Computed values

According to HSE06, substitutional Ca on the Hf site next to substitutional S on the O site in m-hafnium oxide (charge -1, spin 1/2, on the O site with 3 Hf at a mean 2.08 Å, about C1 symmetry, nucleus: Hf with 7 O at 2.05 to 2.25 Å and 1 S at 2.75 Å, 2.75 Å from the atom with the most spin) (remark: this charge is never the stable one; the isotropic part lacks core polarization) has an isotropic ¹⁷⁷Hf hyperfine coupling a of -11.1 MHz and an axial ¹⁷⁷Hf hyperfine coupling b (A∥ = a + 2b) of 0.32 MHz.